[B3LYP-D4/C-PCM] fourth transition state in the aqueous cleavage of the Si-O bond of Si(OSiH3)2F-OSiH3 (a cluster model of SiO2) by NH3, 3 further explicit waters, etchant at 1 mol/L, associative path; at this point: Si-O breaks (remark: the vibrations don't confirm a saddle): Si–O(leaving group) distance = 2.752 Å, modulus of the imaginary frequency ωi = 24 cm^-1
[r2SCAN meta-GGA] non-crystalline Ga2O3, O atom (bonded to 3 Ga; 2.87 Å from the defect) at an O vacancy holding one H (charge +1; as H on metal; the missing O was bonded to 3 Ga; nearest metals Ga at 1.8 Å, Ga at 1.9 Å, Ga at 2.4 Å, Ga at 3.3 Å and Ga at 3.6 Å) (remark: such values missed their lab check; a learned potential made the glass): ¹⁷O quadrupolar coupling constant C_Q = 5.20 MHz, asymmetry parameter of the nuclear quadrupole interaction = 0.55
[RPBE ΔSCF on r2SCAN+rVV10 geometries] bare NiAl(110) surface, surface Al atom (bonded to 6 Ni and 4 Al, and to Cl of the adsorbate; level with the adsorbate-free surface's top heavy atom) beside reacted SiMeCl3 (split into CH3Cl2Si (on Ni) and Cl (on Al and Ni)), surface coverage 1.08 nm⁻² (remark: its lab check passed, but had no case like this; its calibration, in a metal, may not carry over; other products may be lower): binding energy Eb of the aluminum 2p3/2 level with respect to the Fermi energy after calibration to one experimental line = 72.96 eV
[transition-state theory on CCSD(T)//PBE0-D3(BJ) with Lindemann falloff] gas-phase reaction Al(C2H5)3 → AlH(C2H5)2 + C2H4 (remark: the same calculation in ωB97M-V missed its lab check on main-group rates): log10 k(T, p) in s⁻¹ for T = 300 °C, p = 100 Pa, bath gas N2 = 0.8
[ωB97M-V/C-PCM//B3LYP-D4] the aqueous cleavage of the Si-Si bond of SiH3-SiH3 (a cluster model of silicon) by F⁻, 3 further explicit waters, etchant at 1 mol/L, associative path (remark: this method missed its lab check; no saddle was found, so a constrained structure stands in for it): G(TS3, Si-O forming) − G(separated reactants) at 25 °C = 79.4 kJ mol⁻¹
[rev-vdW-DF2 on r2SCAN+rVV10 geometries] Ru adatom on a free-standing GaSe monolayer containing a single top-layer Se vacancy (remark: the same calculation in r2SCAN+rVV10 missed its lab check): depth of the deepest binding site below the free-atom energy (positive if bound) = 7.22 eV, relative energy of the deepest site (zero: adatom on pristine sheet) = -5.36 eV
[ωB97M-V//ωB97X-D3(BJ)] gas-phase dissociation SnMe3(NEt2)⁻ → SnMe3⁻ + NEt2 (remark: not checked against measurements; the ion is at best metastable): dissociation energy D_0 = 0.62 eV
[RPBE//rev-vdW-DF2] H adatom on Rh(111) precovered with 11.9 F atoms per nm², surface cell area 1.01 nm² (remark: the same calculation in rev-vdW-DF2 missed its lab check on clean surfaces): E_form (ref. H2(g)) = 0.43 eV, change in adsorbate binding energy from the clean surface (positive = weakened, negative = strengthened) = 0.81 eV
[transition-state theory on optB88-vdW//r2SCAN+rVV10] AlN(0001) with three NH2 and one NH3 per four surface Al atoms, reaction N-H* + MoO2(acac)2 → N-MoO2(acac)* + Hacac (MoO2(acac)2 = bis(acetylacetonato)dioxomolybdenum), in-plane cell area 1.00 nm², pressure of the gas 10 Pa (remark: r2SCAN+rVV10 missed its lab check on sticking probabilities; a higher saddle may lie on the way; an unconfirmed saddle; an upper limit; crowded by its periodic images; from a constrained structure, not a true saddle; other bonds change too; the polar slab has an unscreened field): log10(net TOF / s⁻¹) at 150 °C, without competing reactions = -12.0, log10(net TOF / s⁻¹) at 250 °C, without competing reactions = -10.4, log10(net TOF / s⁻¹) at 350 °C, without competing reactions = -9.3, log10(net TOF / s⁻¹) at 450 °C, without competing reactions = -8.4
[RPBE ΔSCF on r2SCAN+rVV10 geometries] Ru(0001), with a quarter layer of O in hcp hollows (2×2), B atom (bonded to 4 H and B, and to Ru of the surface) of intact adsorbed B2H6, coverage 0.99 per nm² (remark: its lab check passed, but had no case like this; at best metastable, as a reacted form is lower): binding energy Eb of the boron 1s level with respect to the Fermi energy after calibration to one experimental line = 190.07 eV
[DD-PBE0] Cl_O in amorphous In-Ga-Zn-O (In:Ga:Zn = 1:3:2), original O-site coordination: 1 Ga + 2 In at 1.85, 2.09 and 2.09 Å, respectively (remark: a learned potential made the glass; not checked against measurements; one site in one model): E_CBM - E(1-/1+) = 0.14 eV
[r2SCAN+rVV10] wurtzite Zn0.67Mg0.33O doped with Sn (4.17% of cation sites), charge-compensated by cation vacancies (4.17% of cation sites), fully relaxed, single Zn28Mg16Sn2O48 SQS: mass density ρ = 4.778 g/cm³, effective frequency of polar phonons polarized perpendicular to c = 439 cm^-1, effective polar phonon frequency along c = 321 cm^-1
[r2SCAN with a full core hole] melt-quenched amorphous InGaZnO4 (quench rate 3 K/ps), O atom (neighbours Ga at 1.83 Å (which has 4 O), Ga at 1.85 Å (4 O), Zn at 1.97 Å (4 O)), no defects, quench #3, broadening = 1 eV, energy calibrated to expt. ZnO peak (remark: not checked against measurements; a learned potential made the glass): O K-edge XAS peak cross-section (1st of 3 peaks) = 1.37 Mb, oxygen K-edge photoabsorption cross section at peak 2 of 3 = 0.88 Mb, O K-edge absorption cross section at the 3rd of 3 peaks = 0.41 Mb
[r2SCAN on r2SCAN+rVV10 geometries] a free-standing (101) film of 8 cation layers cut from polar orthorhombic (Pca21) ZrO2, polar axis c, with 3 HCl taken up on each face per 37 Å² cell (remark: not checked against measurements; it may have no barrier to the lower form; sensitive to the arrangement of H; only metastable): ΔE_vac (P+ surface minus P− surface) = -0.38 eV
[HSE06 hybrid DFT] a-Al2O3/a-InGaZnO4 interface with a nearby oxygen vacancy, at a depth of 5.1 Å in amorphous Al2O3 from interface 1 (remark: one site in one model; one charge is only metastable; a nearby site is lower; a lower state of another sort isn't counted; a lower structure may be missing; this method missed its lab check): (+2/+1) charge transition level above the VBM of amorphous InGaZnO4 = 3.60 eV, (+2/0) charge transition level above the VBM of amorphous InGaZnO4 = 3.46 eV
[transition-state theory on HSE06-D3(BJ)//r2SCAN+rVV10] amorphous SiO2 with 4.1×10¹⁴ OH/cm², reaction O-[C3H9Si]* + Ru(EtCp)2 → O-Ru(EtCp)* + [C3H9Si]EtCp (Ru(EtCp)2 = bis(ethylcyclopentadienyl)ruthenium) at a full inhibitor layer of hexamethyldisilazane (bound by SiMe3(NHSiMe3) + H* → SiC3H9* + SiC3H11N; 2.8 per nm²), in-plane cell area 1.45 nm², pressure of the gas 10 Pa (remark: not checked against measurements; from a constrained structure, not a true saddle; one patch of a glass that a learned potential made; the final products' energy is unknown; the slab has a lower form; with estimated vibrations): log10(net TOF / s⁻¹) at 150 °C, without competing reactions = -49.9, log10(net TOF / s⁻¹) at 250 °C, without competing reactions = -41.0, log10(net TOF / s⁻¹) at 350 °C, without competing reactions = -34.9